crystal, case, method, remark, minimum bond distance r_min(N–Ti) [Å], longest N–Ti bond [Å], bond length between surface N and adsorbate Ga [Å]
bare TiN(100), "surface N atom (bonded to 5 Ti, and to Ga of the adsorbate; 0.1 Å below the adsorbate-free surface's top heavy atom) beside the adsorbed product of the step GaMe3 → GaMe2* + Me*, coverage 0.86 per nm²", r2SCAN+rVV10, the program warned about the relaxation's electronic state; the product may have lower forms, 2.08, 2.23, 2.14